First-principles data

gas-phase reaction NbI$_{5}$ + N$_{2}$H$_{4}$ → Nb(NH$_{2}$NH)I$_{4}$ + HI
functional: transition-state theory with Eckart tunneling on PW6B95-D3(BJ)//ωB97X-D3(BJ)
remark: the same calculation in ωB97M-V missed its lab check on rates; overstated, as the saddle lies below the reactants
base-10 logarithm of the limiting high-pressure rate constant k$_{∞}$ in cm³ molecule⁻¹ s⁻¹ at 100 °C: -10.1
base-10 logarithm of the limiting high-pressure rate constant k$_{∞}$ in cm³ molecule⁻¹ s⁻¹ at 200 °C: -11.2
base-10 logarithm of the limiting high-pressure rate constant k$_{∞}$ in cm³ molecule⁻¹ s⁻¹ at 300 °C: -12.0
base-10 logarithm of the limiting high-pressure rate constant k$_{∞}$ in cm³ molecule⁻¹ s⁻¹ at 400 °C: -12.5

gas-phase reaction ZnMe(O2CH) → ZnHMe + CO2
functional: CCSD(T)//PBE0-D3(BJ)
remark: not checked against measurements
enthalpy change of the reaction at 298 K: 82.1 kJ/mol